Simulation summary

We ran transition-state theory on rev-vdW-DF2//r2SCAN+rVV10 on Hf(NO3)4 adsorbed on a full inhibitor layer of acetic acid (bound by AcOH + OH* → C2H3O2* + H2O; 6.7 per nm²), less one molecule per cell, on amorphous HfO2 with 6.7 OH per nm² (1.19 nm² cell, gas at 10 Pa) (remark: not checked against measurements; one patch of a glass that a learned potential made; with estimated vibrations) and found that its log10 of the equilibrium fractional coverage by the intact molecule, ignoring reactions (250 °C) is -4.3.

We ran rev-vdW-DF2//r2SCAN+rVV10 on the reaction Mo(CO)6 → Mo(CO)5* + CO* at a full inhibitor layer of bis(dimethylamino)dimethylsilane (bound by SiMe2(NMe2)2 → SiC4H12N* + C2H6N*; 1.1 per nm²), less one molecule per cell, on bare TiN(100) (1.78 nm² cell) (remark: not checked against measurements; from a constrained structure, not a true saddle; its electronic state is in doubt) and found that its transition-state energy (relative to the separated reactants) is -1.06 eV, its activation barrier (from the adsorbed state) is 0.19 eV and its shift of the transition-state energy by the inhibitor (inhibited less uninhibited surface, each at its best site) is -0.49 eV.

We ran transition-state theory on rev-vdW-DF2//r2SCAN+rVV10 on the reaction Ru(acac)2(CO)2 → Ru(acac)(CO)2* + acac* (Ru(acac)2(CO)2 = bis(acetylacetonato)dicarbonylruthenium) at a full inhibitor layer of acetic acid (bound by AcOH → C2H3O2* + ½ H2; 7.6 per nm²) on bare Ru(0001) surface (1.57 nm² cell, gas at 10 Pa) (remark: not checked against measurements; a surface atom is drawn up, over an unknown barrier; from a constrained structure, not a true saddle; with estimated vibrations) and found that its log10 of the rate constant of the reaction from the adsorbed state in s⁻¹ (250 °C) is -60.3.

We ran ωB97M-V//r2SCAN+rVV10 on the reaction O-H* + MoO2Cl2 → O-MoO2Cl* + HCl at a full inhibitor layer of butanoic acid (bound by nPrCOOH + OH* → C4H7O2* + H2O; 3.4 per nm²) on a-SiO2 slab with 4.1 surface OH per nm² (1.45 nm² cell) (remark: not checked against measurements; an unconfirmed saddle; one patch of a glass that a learned potential made; the slab has a lower form) and found that its transition-state energy (relative to the separated reactants) is 0.76 eV.

We ran ωB97M-V//r2SCAN+rVV10 on the reaction Ru(chd)(CO)2* + H2 → Ru(chd)(CO)(H2)* + CO on hydroxylated monoclinic ZrO2(-111), with 4.5 bridging OH per nm², carrying the product of Ru(chd)(CO)3 → Ru(chd)(CO)2* + CO (1.33 nm² cell) (remark: not checked against measurements) and found that its activation barrier (from the adsorbed state) is 1.21 eV, its transition-state energy (relative to the separated reactants) is 1.07 eV, its reaction energy (from the separated reactants to the adsorbed products) is 0.68 eV, its reaction energy (from the separated reactants to the separated products) is 0.97 eV and its desorption energy of the gaseous product is 0.29 eV.

When HfCl4 adsorbed on a full inhibitor layer of aniline (bound by aniline → C6H6N* + H*; 2.7 per nm²), less one molecule per cell, on bare amorphous Al2O3 (1.11 nm² cell) is calculated with transition-state theory on HSE06-D3(BJ)//r2SCAN+rVV10 (remark: not checked against measurements; one patch of a glass that a learned potential made; with estimated vibrations), the Arrhenius activation energy of molecular desorption (250 °C) is 2.04 eV, the log10 of the rate constant of molecular desorption in s⁻¹ (150 °C) is -6.3, the log10 of the rate constant of molecular desorption in s⁻¹ (250 °C) is -1.6 and the log10 of the rate constant of molecular desorption in s⁻¹ (350 °C) is 1.5.

When the reaction MoOCl4 → MoOCl3* + Cl* (opening one of the surface's Si-Ge bonds) on Si0.5Ge0.5(100)-(2×1) slab with one H adsorbed on each atom of the surface dimers (1.22 nm² cell) is calculated with rev-vdW-DF2//r2SCAN+rVV10 (remark: r2SCAN+rVV10 missed its lab check on barriers; a lower path may exist; a spin crossing wasn't calculated; a structure isn't fully relaxed; its electronic state is in doubt; one random arrangement of the alloy; other bonds change too), the transition-state energy (relative to the separated reactants) is 0.05 eV.

We ran transition-state theory on optB88-vdW//r2SCAN+rVV10 on the reaction Al(iBu)3 → C12H26Al* + H* (by C-H scission; Al(iBu)3 = triisobutylaluminium) at a full inhibitor layer of (dimethylamino)trimethylsilane (bound by SiMe3(NMe2) → SiC5H14N* + ½ H2; 2.0 per nm²) on bare W(110) (1.48 nm² cell, gas at 10 Pa) (remark: not checked against measurements; the inhibitors move aside, over an unknown barrier; with estimated vibrations) and found that its Arrhenius activation energy of the reaction from the adsorbed state (250 °C) is 1.41 eV, its log10 of the rate constant of the reaction from the adsorbed state in s⁻¹ (250 °C) is -1.8, its log10 of the reverse rate constant in s⁻¹ (250 °C) is 2.9 and its log10 of the reaction probability per collision (250 °C) is -12.2.

We ran transition-state theory on r2SCAN+rVV10 on H2 adsorbed on amorphous WO3 with 4.1 OH per nm² (a model of tungsten's native oxide), carrying the product of O-H* + Ru(cymene)(chd) → O-Ru(chd)(cymene·H)* (1.46 nm² cell, gas at 10 Pa) (remark: not checked against measurements; one patch of a glass that a learned potential made) and found that its log10 of the equilibrium fractional coverage by the intact molecule, ignoring reactions (250 °C) is -7.2.

We ran transition-state theory on optB88-vdW//r2SCAN+rVV10 on the reaction [C6H6N]* + HfCl4 → Cl* + [C6H6N]HfCl3* at a full inhibitor layer of aniline (bound by aniline → C6H6N* + ½ H2; 3.7 per nm²) on bare Cu(110) surface (1.08 nm² cell, gas at 10 Pa) (remark: not checked against measurements; the product can fall back, so it assumes a further step that takes 1 s; the top may be a constrained point on the way into the layer; with estimated vibrations) and found that its log10 of the net rate per site in s⁻¹, ignoring competing reactions (150 °C) is -5.3, its log10 of the net rate per site in s⁻¹, ignoring competing reactions (250 °C) is -6.6 and its log10 of the net rate per site in s⁻¹, ignoring competing reactions (350 °C) is -7.5.

When the reaction Hf(NEtMe)4 → Hf(NEtMe)3* + NEtMe* (Hf(NEtMe)4 = tetrakis(ethylmethylamido)hafnium) on Mo(110)-(2×1)-O (0.5 ML, threefold hollow sites) (1.12 nm² cell) is calculated with rev-vdW-DF2//r2SCAN+rVV10 (remark: r2SCAN+rVV10 missed its lab check on barriers; a lower path may exist; crowded by its periodic images), the activation barrier (from the adsorbed state) is 0.21 eV and the transition-state energy (relative to the separated reactants) is -2.12 eV.

When the reaction Cl* + HfCp(NMe2)3 → NMe2* + Hf(C5H5)Cl(NMe2)2 (HfCp(NMe2)3 = (cyclopentadienyl)tris(dimethylamido)hafnium) on Cl-terminated Si(100)-(2×1), one Cl per surface dimer atom (1.18 nm² cell, gas at 10 Pa) is calculated with transition-state theory on HSE06-D3(BJ)//r2SCAN+rVV10 (remark: r2SCAN+rVV10 missed its lab check on sticking probabilities; a lower path may exist), the log10 of the reverse rate constant in s⁻¹ (250 °C) is -8.5 and the log10 of the reaction probability per collision (250 °C) is -15.7.

We ran r2SCAN+rVV10 on tetrakis(dimethylamido)hafnium adsorbed on a full inhibitor layer of bis(dimethylamino)dimethylsilane (bound by SiMe2(NMe2)2 + H* → SiC4H12N* + C2H7N; 3.1 per nm²) on a-Ta2O5 slab with 4.7 surface OH per nm² (1.27 nm² cell) (remark: not checked against measurements; one patch of a glass that a learned potential made; the slab has a lower form) and found that its molecular adsorption energy (negative if bound) is -0.72 eV.

When the reaction Hf(NMe2)4 → C8H23HfN4* + H* (by C-H scission, on the surface's metal atoms; Hf(NMe2)4 = tetrakis(dimethylamido)hafnium) at a full inhibitor layer of ethanol (bound by EtOH → C2H5O* + ½ H2; 7.8 per nm²) on bare cubic TaN(100), distorted (1.54 nm² cell, gas at 10 Pa) is calculated with transition-state theory on rev-vdW-DF2//r2SCAN+rVV10 (remark: not checked against measurements; from a constrained structure, not a true saddle; its electronic state is in doubt; the final products' energy is unknown; the ideal slab's distortion is peculiar to this cell; with estimated vibrations), the log10 of the net rate per site in s⁻¹, ignoring competing reactions (150 °C) is -63.6, the log10 of the net rate per site in s⁻¹, ignoring competing reactions (250 °C) is -53.1 and the log10 of the net rate per site in s⁻¹, ignoring competing reactions (350 °C) is -46.0.

When the reaction [C4H10O3P]* + Ru(tmm)(CO)3 → [C4H10O3P]Ru(tmm)(CO)2* + CO (Ru(tmm)(CO)3 = tricarbonyl(trimethylenemethane)ruthenium) at a full inhibitor layer of butylphosphonic acid (bound by BuPO3H2 → PC4H10O3* + ½ H2; 5.4 per nm²), less one molecule per cell, on bare Co(0001) surface (1.47 nm² cell, gas at 10 Pa) is calculated with transition-state theory on rev-vdW-DF2//r2SCAN+rVV10 (remark: not checked against measurements; a spectator ligand has slipped on or left its metal; an unconfirmed saddle; other bonds change too; the top may be a constrained point on the way into the layer; with estimated vibrations), the log10 of the net rate per site in s⁻¹, ignoring competing reactions (150 °C) is -37.1, the log10 of the net rate per site in s⁻¹, ignoring competing reactions (250 °C) is -30.3 and the log10 of the net rate per site in s⁻¹, ignoring competing reactions (350 °C) is -25.6.

We ran transition-state theory on r2SCAN+rVV10 on the reaction C4H12NSi* + H2 → C4H13NSi + H* at a full inhibitor layer of bis(dimethylamino)dimethylsilane (bound by SiMe2(NMe2)2 + H* → SiC4H12N* + C2H7N; 2.0 per nm²) on OH-terminated a-MoO3 (4.1 OH/nm²) as a model for molybdenum native oxide (1.46 nm² cell, gas at 10 Pa) (remark: this method missed its lab check on layers' densities and losses; from a constrained structure, not a true saddle; one patch of a glass that a learned potential made; with estimated vibrations) and found that its Arrhenius activation energy of the reaction from the adsorbed state (250 °C) is 1.77 eV, its log10 of the prefactor of the reaction from the adsorbed state in s⁻¹ (250 °C) is 12.1, its log10 of the rate constant of the reaction from the adsorbed state in s⁻¹ (250 °C) is -4.9 and its log10 of the reaction probability per collision (250 °C) is -17.6.

We ran transition-state theory on HSE06-D3(BJ)//r2SCAN+rVV10 on the reaction [C7H5O2]* + Hf(NMe2)4 → NMe2* + [C7H5O2]Hf(NMe2)3 (Hf(NMe2)4 = tetrakis(dimethylamido)hafnium) at a full inhibitor layer of benzoic acid (bound by PhCOOH + NH2* → C7H5O2* + NH3; 4.3 per nm²), less one molecule per cell, on amorphous Si3N4 film surface with NH2 and NH site densities of 4.3 and 4.3 nm⁻², respectively (1.16 nm² cell, gas at 10 Pa) (remark: not checked against measurements; from a constrained structure, not a true saddle; its edge-sharing tetrahedra may be unusually reactive; one patch of a glass that a learned potential made; the final products' energy is unknown; the slab has a lower form; with estimated vibrations) and found that its log10 of the net rate per site in s⁻¹, ignoring competing reactions (150 °C) is -54.0, its log10 of the net rate per site in s⁻¹, ignoring competing reactions (250 °C) is -45.0 and its log10 of the net rate per site in s⁻¹, ignoring competing reactions (350 °C) is -38.8.

When the reaction Ru(EtCp)* + H2 → RuH* + EtCpH on Cu2O(100) with 5.6 bridging OH per nm² (a model of copper's native oxide), carrying the product of O-H* + Ru(EtCp)(NC4H4) → O-Ru(EtCp)* + pyrrole (1.43 nm² cell) is calculated with rev-vdW-DF2//r2SCAN+rVV10 (remark: not checked against measurements; a spin crossing wasn't calculated; the precursor's own reaction is doubtful), the activation barrier (from the adsorbed state) is 1.01 eV, the transition-state energy (relative to the separated reactants) is 0.92 eV and the largest barrier from a minimum on the path itself is 0.99 eV.

When the reaction Mo(C6H6)* + H2 → MoH(C6H6)* + H* (with that H on an atom that held the fragment) on amorphous TiO2 (4.1 OH/nm²) after the reaction Mo(C6H6)2 → Mo(C6H6)* + C6H6 (1.46 nm² cell) is calculated with r2SCAN+rVV10 (remark: one patch of a glass that a learned potential made; the precursor's own reaction is doubtful; the reference surface relaxed to a lower form), the Bader charge of the reacting O atom at the transition state is -1.26 e and the Bader charge of the reacting Mo atom at the transition state is 1.12 e.

We ran transition-state theory on r2SCAN+rVV10 on the reaction Mo(CO)6 → Mo(CO)5* + CO on H-terminated Ge(100)-(2×1), one H per surface dimer atom (1.28 nm² cell, gas at 10 Pa) (remark: this method missed its lab check on sticking probabilities) and found that its Arrhenius activation energy of the reaction from the adsorbed state (250 °C) is 1.34 eV, its log10 of the prefactor of the reaction from the adsorbed state in s⁻¹ (250 °C) is 13.7, its log10 of the rate constant of the reaction from the adsorbed state in s⁻¹ (250 °C) is 0.7, its log10 of the reverse rate constant in s⁻¹ (250 °C) is 7.0 and its log10 of the reaction probability per collision (250 °C) is -12.7.